Calculated properties

Compound & Symmetry & Theory & Remark & Formation energy [eV per atom] \\
\hline
MoIrNi & P2$_{1}$/m & r2SCAN meta-GGA & - & -0.21 \\
HfRhGa & P-62m & OFR2 & - & -0.84 \\
ordered LaIr$_{2}$Ge$_{0.5}$Si$_{1.5}$ & P-4m2 & LAK & doubtful: it includes the strain energy of another functional's geometry & -1.05 \\
HfNbCS & P3m1 & r2SCAN meta-GGA & - & -1.27 \\
La2Cu3Al4Ge & P-4m2 & HSE06 hybrid DFT & doubtful: it includes the strain energy of another functional's geometry & -0.50 \\
Ba$_{4}$BiTe$_{2}$I & I4/mmm & LAK & - & -1.77 \\
In$_{2}$Sb$_{2}$Al$_{3}$As$_{7}$ & R3m & r2SCAN meta-GGA & - & -0.20 \\
MgNa$_{2}$SnTe$_{4}$ & I-4 & DFT (PBEsol) & - & -0.57 \\
ordered Mg$_{0.25}$Cd$_{0.5}$Hg$_{0.25}$Te & P3m1 & HSE06 hybrid DFT & - & -0.62 \\
Ta2W3Al2 & R-3m & SCAN & - & -0.02 \\
Sr$_{4}$Ru$_{2}$CoNiSi$_{4}$ & P1 & r2SCAN meta-GGA & - & -0.56 \\
Al4Nb3C6 & R-3m & SevenNet-l3i5 (machine-learned potential) & - & -0.32 \\